DFT results

monoclinic barium bismuth oxide(100) in C2/m, no. 12 was studied in r²SCAN+rVV10, where its surface energy equals 0.7 J/m².

Heusler PbPd2Ho(111) was studied in DFT (r2SCAN), where its surface energy equals 1.1 J/m².

Within DFT (r2SCAN), Al2Hf5C3(0001) in R-3m, no. 166 is found to have a surface energy of 2.1 J/m².

Within DFT (r2SCAN), GaIr(201) in P213, no. 198 is found to have a surface energy of 1.8 J/m².

The (10-12) surface of Y2HfGeN2 in P63/mmc was studied in DFT (r2SCAN), where its surface energy equals 1.3 J/m².

CuRhAs(001) in Pnma, no. 62 was studied in DFT (r2SCAN), where its surface energy equals 1.0 J/m².

NbCoO4(211) in I41md, no. 109 (no spin) was studied in DFT (r2SCAN) (remark: may be polar), where its surface energy equals 1.6 J/m².

Within r²SCAN+rVV10, chalcopyrite CuBS2(110) is found to have a surface energy of 0.6 J/m².

Within DFT (r2SCAN), the (010) surface of Sr5Cu12ZrSi6Se24 in C2 (remark: may be polar) is found to have a surface energy of 0.2 J/m².

Within r²SCAN+rVV10, Bi2Mg5Te2(201) in P-4m2, no. 115 is found to have a surface energy of 0.6 J/m².

Within DFT (r2SCAN), RhCoGeO5(102) in P21/c, no. 14 (no spin) is found to have a surface energy of 1.4 J/m².

Ca2RbCl5(15-2) in C2/m, no. 12 was studied in r²SCAN+rVV10, where its surface energy equals 0.2 J/m².

Within DFT (r2SCAN), TiGeF6(100) in P1, no. 1 (remark: perhaps lowered by a distortion) is found to have a surface energy of 0.3 J/m².

Within r²SCAN+rVV10, MgCs3Cl5(001) in I4/mcm, no. 140 is found to have a surface energy of 0.3 J/m².

Cu4PtYb(100) in F-43m, no. 216 was studied in DFT (r2SCAN), where its surface energy equals 1.6 J/m².

Within DFT (r2SCAN), TiZn5Li2S8(001) in P-4, no. 81 is found to have a surface energy of 0.5 J/m².